Calculated properties

compound	space group	system	method	remark	surface energy [J/m²]
Y2Cr2C3(010) surface	#12	5.0 Å film	rMS-RPBEl	doubtful: it includes the strain energy of another functional's geometry	1.95